Calculated properties

Crystal & Symmetry & System & Theory & Remark & Result \\
\hline
amorphous In-Ga-O with In:Ga = 3:1 & - & O atom (bonded to 2 In and 1 Ga at 1.82 to 2.13 Å), defect-free, melt-quenched sample 8 & r²SCAN with semicore states & such values missed their lab check; a learned potential made the glass & quadrupole coupling C_Q of ¹⁷O 5.56 MHz \\
HfO2 & Pca21 & N on O's site next to Sr on Hf's site, charge 0, spin 1/2, on the O site with 3 Hf at a mean 2.10 Å, about C1 symmetry, nucleus: N with 1 O at 1.38 Å, 2 Hf at 2.16 to 2.17 Å and 1 Sr at 2.71 Å, part of the defect and with the most spin & DD-PBE0 on HSE06 geometries & the electron may be partly the host's own & isotropic ¹⁴N hyperfine coupling a 26.6 MHz; axial ¹⁴N hyperfine coupling b (A∥ = a + 2b) 39.1 MHz; quadrupole coupling eQVzz/h of ¹⁴N -6.68 MHz; net spin on the atom (in its Voronoi cell) 0.740 electrons \\
amorphous multicomponent oxide with In, Ga and Zn cations in a mole ratio of 2:1:2 & - & Zn atom (bonded to 4 O; 3.74 Å from the defect) at an O vacancy with one H 2.2 Å away (charge -1; as H on metal; the missing O was bonded to 3 In and 1 Ga; the metals nearest to the vacant site are Ga at 1.6 Å, In at 2.2 Å, In at 2.5 Å, In at 2.5 Å and Ga at 3.4 Å) & HSE06 on r²SCAN geometries & such values missed their lab check; a learned potential made the glass; it may ionize in a larger cell; metals trap two of the electrons, and in HSE06 such forms are almost never as stable as charge +1 & quadrupole coupling C_Q of ⁶⁷Zn 16.5 MHz \\
cuprite (copper(I) oxide) & - & magnesium substitutional on copper paired with a vacant copper site, charge state 0 & r2SCAN & such values missed their lab check, which had only other elements & initial-state Cu 2p binding-energy shift from the perfect crystal (mean over 4 atoms 2.8 Å from the defect's centre) 0.10 eV; initial-state Cu 2p binding-energy shift from the perfect crystal (mean over 3 atoms 3.2 Å from the defect's centre) -0.05 eV; initial-state Cu 2p binding-energy shift from the perfect crystal (mean over 4 atoms 3.7 Å from the defect's centre) -0.05 eV \\
SiO$_{2}$/4H-SiC stack with (0001) and (000-1) interfaces & - & C atom (bonded to 3 Si at 1.84 to 1.85 Å; 2.3 Å from the defect's centre; 3.9 Å into the 4H-SiC from the interface at the Si face (0001) of 4H-SiC) at a Si vacancy with added 2 H (charge -1; spin moment 1 μB; 3.4 Å into the 4H-SiC from the interface at the Si face (0001) of 4H-SiC) in a stack & HSE06 & one small model of the interface & intrinsic-atomic-orbital (IAO) charge of C (ground state) -0.85 e \\
a Si vacancy with added 2 H near the interface of HfO2/SiO2 on Si(001) & - & 3.0 Å into the Si from interface 1, the upper (001) face of Si against SiO2 & HSE06 & one site in one model & net spin moment (charge state -2) 0.00 μB \\
pristine Ag(111) & - & ordered monolayer of the phosphonic acid C10H6F17O3P (R-PO(OH)2 → RPO3* + H2, R = 1H,1H,2H,2H-perfluorodecyl) & r²SCAN+rVV10 on rev-vdW-DF2 geometries & not checked against measurements; a small difference, which magnifies errors & reaction energy per added molecule (on going from 2.32 to 2.78 per nm², negative if favourable) -1.6 eV; reaction energy per added molecule (on going from 2.78 to 3.47 per nm², negative if favourable) -0.9 eV \\
gas-phase ligand exchange Ti(CH3)Cl3 + Al(N(CH3)2)3 → Ti(N(CH3)2)Cl3 + Al(N(CH3)2)2(CH3) & - & - & PBE0-D3(BJ)//ωB97X-D3(BJ) & not checked against measurements & reaction enthalpy at 298 K -50.5 kJ/mol \\
cubic ordered Mg$_{0.125}$Zn$_{0.875}$Se & F$\bar{4}$3m & iodine substitutional on selenium, ordered alloy, 16e site, 4 Zn neighbours at a mean 2.47 Å, pure elements as reservoirs & rev-vdW-DF2 with HSE06 band edges & not converged with the cell's size; not checked against measurements & formation energy with Fermi level in mid gap 0.75 eV; most stable charge with Fermi level in mid gap 1 e \\
the reaction MoO2Cl2* → MoOCl2* + O* on Mo(110) precovered with 14.3 Al per nm² & - & 1.12 nm² cell & rev-vdW-DF2 & this method missed its lab check on clean surfaces' barriers; it may split as it lands & activation barrier from the adsorbed reactant 0.53 eV \\
one ruthenium atom on an unsupported, defect-free monolayer of 1T-PtS$_{2}$ & - & - & r²SCAN+rVV10 & this method missed its lab check; may not be converged; at its deepest site the atom has taken the place of one Pt, which it pushed off & binding energy (at its deepest site, against the free atom, positive if bound) 3.88 eV; energy relative to bulk Ru (at its deepest site) 2.79 eV \\
a-Hf$_{2}$Si$_{2}$O$_{5}$N$_{2}$ & - & one triplet O2 molecule, at one cell's bottleneck, in a ring of 6 Si, 4 N and 2 O atoms, centred 2.14 Å from the nearest atom of the undisturbed glass, closest contact O to O 2.30 Å & PBE0-D3(BJ) on r²SCAN+rVV10 geometries & not checked against measurements; a learned potential made the glass; the search can miss sites where the gas takes an electron or reacts; for the intact gas, which may also react with the glass & barrier to permeation (highest point of the easiest path through the glass, relative to the free gas) 1.97 eV; barrier to diffusion (highest point of the easiest path through the glass, relative to the lowest site) 1.77 eV \\
reaction SiOCH(CH3)2* → CH3CH(CH3)O* + Si* on Si/Ti-terminated C54-TiSi2(131) (axes a < b < c) & - & - & r²SCAN+rVV10//rev-vdW-DF2 & not checked against measurements & reaction energy (each species adsorbed separately) -0.44 eV \\
aqueous [TeF3(OH)2]⁻ & - & distorted square pyramidal, singlet & B3LYP-D4/C-PCM with no outer waters & - & shortest bond length from Te to F 2.076 Å; longest bond length from Te to F 2.131 Å; shortest bond length from Te to hydroxide 1.971 Å; longest bond length from Te to hydroxide 2.027 Å \\
the reaction H2O2* → OOH* + H* on Rh(111) precovered with 2.5 Me-amd per nm² & - & 1.57 nm² cell, Me-amd: N,N'-dimethylacetamidinate & RPBE//rev-vdW-DF2 & any barrier to entering the layer is left out; a reactant or product has no intact minimum & energy of the transition state relative to the gas-phase reactant 0.60 eV \\
intermediate of the gas-phase oxidative addition NbCp(CO)3 + CH4 → NbH(CH3)Cp(CO)3 & - & off-path singlet with both the original and the newly formed bonds & ωB97X-D3(BJ) & - & C-H distance (bond that the reaction breaks) 1.12 Å; C-H Mayer bond order (bond that the reaction breaks) 0.86; Nb-C distance (bond that the reaction forms) 2.76 Å; Nb-C Mayer bond order (bond that the reaction forms) 0.24; Nb-H distance (bond that the reaction forms) 2.23 Å; Nb-H Mayer bond order (bond that the reaction forms) 0.10 \\
the gas-phase silylation Cu(acac)2 + SiH2Cl2 → Cu(SiHCl2)(acac) + Hacac & - & Hacac: acetylacetone (enol), acac: acetylacetonate & ωB97X-D3(BJ) & - & Cu-Si distance (new bond in the first product) 2.28 Å; Cu-Si Mayer bond order (new bond in the first product) 0.91; Hirshfeld charge on the Cu in the first product 0.49 e; H-O distance (new bond in the second product) 1.01 Å; H-O Mayer bond order (new bond in the second product) 0.86 \\
F on O's site in amorphous Ga-Zn oxide (Ga:Zn = 1:5) & - & at an O site originally bonded to Zn at 1.89 Å, Zn at 1.94 Å, Zn at 1.96 Å, Zn at 2.19 Å & r2SCAN & a learned potential made the glass; not checked against measurements; one site in one model & Fermi level, counted upwards from the conduction band minimum, at which the ion takes two electrons and parts into a neutral O vacancy and a distant ion (charge +1) 0.26 eV \\
the aqueous cleavage of the Ga-O bond of GaF2(H2O)-OGa(OH)2(H2O) (a cluster model of Ga2O3) by F⁻ & - & 3 further explicit waters, etchant at 1 mol/L, a path on which the metal first binds the new group & r²SCAN-D4/SMD//B3LYP-D4 & this method missed its lab check; the change with temperature is unreliable; the metal has fewer neighbors than in many solids, so may react far more easily than its film; the metal may hold too few waters; ωB97M-V's barriers on metals are below measured ones; forms with a further bridge, which can be much lower, were left out & log10 of the Eyring rate per bond in s⁻¹ (80 °C, 1 mol/L of etchant) 6.6 \\
3-atom cobalt cluster supported on α-cristobalite SiO$_{2}$(101) with Si-H groups at a coverage of 4.9 nm⁻² & - & most stable of the structures adsorbed flat & r²SCAN+rVV10 & the flat form may be barely stable, or a saddle & shortest Co-Co distance within the cluster 2.22 Å; shortest distance to a surface H atom 1.57 Å; net Bader charge on the cluster 0.27 e; net Hirshfeld spin moment on the cluster 5.1 μB; adhesion energy against the free cluster frozen in this shape (positive if bound) 1.77 eV \\
bare (10$\bar{1}$0) facet of AlN & - & band of the C-H stretch of CH3 bonded to N (the 2nd highest in wavenumber of 6 such; 2 modes per cell) at the reacting site after the step Hf(NMe2)4 → Hf(NMe2)3* + NMe2*, 0.9 nm² per periodic cell & rev-vdW-DF2 & the product may have lower forms & harmonic wavenumber (intensity-weighted mean) 3056 cm-1 \\
Co & P63/mmc & cleavage through a sheet of interstitial He in the (0001) plane, 4.78 He per nm² or 1 per 4 primitive cells of the plane, neutral cell, cut between atomic planes 1.98 Å apart & PBEsol & - & traction (at a rigid opening of 0.25 Å) 20.0 GPa; traction (at a rigid opening of 0.45 Å) 24.1 GPa; traction (at a rigid opening of 0.52 Å) 24.4 GPa; traction (at a rigid opening of 0.65 Å) 23.7 GPa; traction (at a rigid opening of 0.9 Å) 20.7 GPa; traction (at a rigid opening of 1.4 Å) 12.5 GPa \\
OH-terminated amorphous InGaZnO$_{4}$ (6.9 OH nm⁻²) & - & band of the Hf-O stretch of OH bonded to Hf and In (mixed with the In-O stretch of OH bonded to Hf and In; one mode per cell) at the reacting site after the step O-HfCl3* + H2O → O-HfCl2(OH)* + HCl (earlier: HfCl4 binds at O-H and loses Cl as HCl), 1.2 nm² per periodic cell & rev-vdW-DF2 & not checked against measurements; one small patch, and a learned potential made the glass; other bonds also changed, which the equation doesn't show; the product may have lower forms; less sure, as it couples to atoms that were held & infrared intensity (per cell, field normal to the surface) 20 km/mol \\
N transport along the Σ5 (001) twist grain boundary in fcc Cu & - & - & r2SCAN & this method missed its lab check & segregation energy from its most stable site in bulk Cu (negative if bound) -0.66 eV \\
amorphous Al2O3 with 7.2 OH per nm² & - & surface O atom (bonded to H and 2 Al; donating an H bond to O; 3.4 Å below the adsorbate-free surface's top heavy atom) beside intact adsorbed Hf(MeCp)2Me(OMe), coverage 0.45 per nm² & r²SCAN on r²SCAN+rVV10 geometries & one small patch, and a learned potential made the glass; the surface is metastable, as it has a lower form; a bond of the surface opens & Bader charge of O (ground state) -1.55 e; Bader charge of O (with the core hole, counting its charge) -0.91 e \\
c-boron nitride & - & titanium substitutional on boron, ground-state configuration in each charge state & HSE06 & not checked against measurements & isotropic principal value of the elastic dipole (positive if it expands the crystal) (charge +1, Fermi level at the valence band top) 28.4 eV \\
tetragonal ruthenium(IV) oxide & P4$_{2}$/mnm & C$_{\mathrm{i}}$ migration & r2SCAN & not checked against measurements; run without spin, though r2SCAN would give the crystal moments; one hop wasn't confirmed by a DFT saddle, so a barrier may be higher & migration barrier for diffusion in three dimensions (without zero-point energy) 1.39 eV; migration barrier for diffusion in three dimensions (with zero-point energy) 1.36 eV \\
Ir(111) with a quarter monolayer of O adsorbed at fcc hollows in a (2×2) pattern & - & surface Ir atom (bonded to 9 Ir, and to I of the adsorbate; 1.2 Å below the adsorbate-free surface's top heavy atom; one of 3 alike) beside intact adsorbed TiI4, adsorbed at an areal density of 0.98/nm² & RPBE ΔSCF on r²SCAN+rVV10 geometries & its lab check passed, but had no case like this; at best metastable, as a reacted form is lower; a bond of the surface opens & core-level Ir 4f7/2 binding energy (from the Fermi level, calibrated to one measured line) 60.28 eV; core-level Ir 4f7/2 binding-energy shift (relative to the substrate's own line) -0.53 eV \\
bare, unpassivated (100) TiN & - & Si atom (bonded to 2 F, and to N of the surface) of intact adsorbed SiF2, adsorbed at an areal density of 0.86/nm² & RPBE ΔSCF on r²SCAN+rVV10 geometries & its lab check passed, but had no case like this & core-level Si 2p3/2 binding energy (from the Fermi level, calibrated to one measured line) 101.34 eV \\
clean silicon (111) surface with its 2×2 adatom–rest-atom reconstruction & - & C atom (bonded to H and 2 C) of intact adsorbed acetylacetone (enol), adsorbed at an areal density of 0.65/nm² & r²SCAN on r²SCAN+rVV10 geometries & the real surface's full reconstruction is left out; at best metastable, as a reacted form is lower & Bader charge of C (ground state) 0.06 e; Bader charge of C (with the core hole, counting its charge) -1.24 e; adsorbate's gain of Bader electrons with the core hole (which overstates the charge transfer) 0.31 \\
the reaction SiH3CH3* → CH3* + SiH3* on Co/Si-terminated CoSi(100) precovered with 1.9 (EtCp) per nm² & - & 1.56 nm² cell & rev-vdW-DF2 & this method missed its lab check on clean surfaces' barriers; the clean surface was searched harder than the layer; the clean surface's cell may differ in width; the clean surface's value is doubtful & energy of the transition state less that on the clean surface, both relative to the gas 0.11 eV \\
a-Al$_{2}$O$_{3}$ on a-InGaZnO$_{4}$ & - & Ga atom (bonded to 4 O at 1.89 to 2.01 Å and 1 S at 2.24 Å; bonded to the added S; 0.7 Å into the amorphous InGaZnO4 from the interface) at an O vacancy with added S (charge 0; 2.6 Å into the amorphous InGaZnO4 from the interface) in a stack & HSE06 ΔSCF & atoms' shifts narrowly missed their lab check; one small model of the interface & core-level Ga 2p binding-energy shift (relative to the same atom without the defect) 0.08 eV \\